Compound  Space group  System  Method  Remark  Electron affinity [eV]
Pt3TiTeSe7  Cm  sheet, 1 layer  HSEsol  doubtful  4.9